r2SCAN meta-GGA predicts that Mg2HfV (space group P4/nmm, no. 129) has an E_form of 0.01 eV/atom.